Formula, Case, Method, Remark, Result
SiH3Cl on Me-amd-precovered Co/Si-terminated CoSi(100) (3.2 Me-amd/nm²), "1.56 nm² cell, Me-amd: N,N'-dimethylacetamidinate", rev-vdW-DF2, "the surface itself rearranges; the layer rearranges into a higher form than its reference, and a lower one may exist; it may split as it lands; the layer has a lower arrangement that the search missed", minimum bond length from adsorbed-species silicon to surface cobalt 2.26 Å; minimum Si(ads)-Si(surf) bond distance 2.85 Å; minimum bond length from adsorbed-species hydrogen to surface cobalt 1.52 Å; longest Si-H bond length in the adsorbate 1.78 Å; internal Si-Cl bond length of the adsorbate 2.18 Å
SiH2CH3 adsorbed on Si-terminated CoSi2(111) precovered with 2.7 Me-amd per nm², "1.49 nm² cell, Me-amd: N,N'-dimethylacetamidinate", rev-vdW-DF2, an adsorbed state may be short-lived; the layer has a lower arrangement that the search missed, minimum bond length from adsorbed-species silicon to surface cobalt 2.32 Å; minimum Si(ads)-Si(surf) bond distance 2.79 Å; internal C-H bond length of the adsorbate 1.10 Å; internal C-Si bond length of the adsorbate 1.92 Å; internal Si-H bond length of the adsorbate 1.52 Å